Simulation summary

At the DFT-r2SCAN level, rhombohedral Mo₂Co₃Cu in R3̄m (remark: doubtful: the cells may be in different spin or electronic states, so their differences needn't come from the stated change; without LO-TO splitting) shows a top zone-centre optical mode of 407 1/cm.
At the WC level, tetragonal Pt₂Ni₂GeSi in P4mm shows a V/N of 13 Å³/atom.
According to optB86b-vdW, orthorhombic Y₂PdCuAl₄ in Amm2 has a theoretical electronic band gap of 0.0 eV.
According to DFT (LDA), rhombohedral Fe₂Ni₂Tl in R3̄m (remark: doubtful: it includes the strain energy of another functional's geometry) has a heat of formation of 0.3 eV atom⁻¹.